{"formula": "Ba6BiI3Sb2", "sg": "C2/m, #12", "xc": "r²SCAN+rVV10", "calculated direct band gap [eV]": 1.07, "calculated fundamental gap including spin–orbit effects [eV]": 0.74}